CaMnRuSi₂(100) slab (No. 119), 4.0 Å thick layer | HISS | vacuum work function 3.49 eV
Y2OBr2, neutral O vacancy in a sheet, 20-atom cell | r2SCAN | vertical height h between the lowest and highest atoms 6.771 Å | average outward displacement of the defect's nearest neighbors 0.077 Å | largest atomic shift in the host crystal 0.129 Å